First-principles data

Rb2MoBr6 (space group I4/mmm)
functional: r²SCAN+rVV10
net magnetic moment: 0.0 μB per atom

Hf2Ta3C3N2 (space group I4/mmm)
functional: r2SCAN
net magnetic moment: 0.0 μB per atom

intermetallic TiPd$_{2}$Zn (space group P6$_{3}$/mmc)
functional: r2SCAN
net magnetic moment: 0.0 μB per atom

half-Heusler MgNiSb (space group F$\bar{4}$3m)
functional: PBEsol
net magnetic moment: 0.0 μB per atom

lithium chromium fluoride (Li$_{2}$CrF$_{6}$) (space group P4$_{2}$/mnm)
functional: r²SCAN+U
remark: the magnetic order is undecided
net magnetic moment: 0.2 μB per atom

manganese tungsten oxide (Mn$_{5}$WO$_{12}$) (space group Cmmm)
functional: r2SCAN
net magnetic moment: 0.0 μB per atom

Mn2Pd3As (space group P-3m1)
functional: r2SCAN
net magnetic moment: 0.0 μB per atom

barium holmium oxide (Ba$_{3}$Ho$_{4}$O$_{9}$) (space group R32)
functional: PBEsol
remark: 4f moments left out
net magnetic moment: 0.0 μB per atom

MgCdO2 (space group P4/mmm)
functional: r2SCAN
net magnetic moment: 0.0 μB per atom

ordered LiEuSb$_{0.5}$As$_{0.5}$ (space group P2$_{1}$/m)
functional: r2SCAN
net magnetic moment: 2.3 μB per atom

PrSmMg2Ag4 (space group P4/mmm)
functional: PBE
remark: 4f moments left out
net magnetic moment: 0.0 μB per atom

lithium manganese oxide (Li$_{2}$MnO$_{2}$) (space group I2$_{1}$2$_{1}$2$_{1}$)
functional: HSE06
net magnetic moment: 0.0 μB per atom

vanadium chromium osmium silicide (V$_{3}$Cr$_{2}$OsSi$_{2}$) (space group P$\bar{4}$m2)
functional: r2SCAN
net magnetic moment: 0.6 μB per atom

RbNaS (space group P4/nmm)
functional: r²SCAN+rVV10
net magnetic moment: 0.0 μB per atom

Sc$_{4}$(SO$_{4}$)$_{5}$(S$_{2}$O$_{3}$) (space group P1)
functional: r2SCAN
net magnetic moment: 0.0 μB per atom

cesium iron chloride (Cs$_{3}$Fe$_{2}$Cl$_{9}$) (space group R3m)
functional: r²SCAN+rVV10
net magnetic moment: 0.0 μB per atom

lithium aluminum disulfide (space group I$\bar{4}$2d)
functional: r²SCAN+rVV10
net magnetic moment: 0.0 μB per atom

FeGa$_{2}$SiO$_{6}$ (space group P$\bar{1}$)
functional: PBE
net magnetic moment: 0.0 μB per atom

ordered Hf$_{0.5}$Ti$_{0.5}$RhSb (space group I$\bar{4}$2d)
functional: r2SCAN
net magnetic moment: 0.0 μB per atom

Na$_{2}$Ag$_{2}$SiS$_{4}$ (space group Fddd)
functional: r²SCAN+rVV10
net magnetic moment: 0.0 μB per atom

antimony sulfide (space group Pna2$_{1}$)
functional: r²SCAN+rVV10
net magnetic moment: 0.0 μB per atom

iron cobalt boride (Fe$_{3}$CoB$_{4}$) (space group Pm)
functional: PBE
net magnetic moment: 0.0 μB per atom

Sm2Zn6As7 (space group P3m1)
functional: r2SCAN
remark: 4f moments left out
net magnetic moment: 0.0 μB per atom

lithium manganese nitride (Li$_{3}$MnN$_{2}$) (space group Pn$\bar{3}$m)
functional: r2SCAN
net magnetic moment: 0.0 μB per atom